Simulation summary

crystal & case & theory & remark & result \\
\hline
EtSH adsorbed on amorphous SiO2 with 4.1 Si-CH3 per nm² & molecularly adsorbed at 0.69 per nm² & RPA+rSE@PBEsol//r2SCAN+rVV10 & not checked against measurements; one small patch, and a learned potential made the glass & E$_{ad}$ (negative values indicate attraction to the surface) -0.49 eV \\
HfCp(NMe2)3 adsorbed on fluorinated monoclinic HfO2(-111), with 18.3 F per nm² & molecularly adsorbed at 0.76 per nm² & HSE06-D3//r2SCAN+rVV10 & not checked against measurements; the surface is metastable, as it has a lower form; a bond of the surface opens & E$_{ad}$ (negative values indicate attraction to the surface) -2.06 eV \\
Ta(NtBu)(NEt2)3 adsorbed on β-Si3N4(0001) with 6.0 F and 6.0 NH per nm² & coverage 0.67 per nm², intact & RPBE-D3//r2SCAN+rVV10 & not checked against measurements & E$_{ad}$ (negative values indicate attraction to the surface) -0.87 eV \\
F atom adsorbed on Ru(0001) at an O precoverage of 11.8 nm⁻² & lateral cell area: 1.02 nm² & r2SCAN+rVV10//rev-vdW-DF2 & the same calculation in rev-vdW-DF2 missed its lab check on clean surfaces & adsorption energy, with more negative values meaning stronger binding -3.38 eV; change in adsorbate binding energy from the clean surface (positive = weakened, negative = strengthened) 0.84 eV \\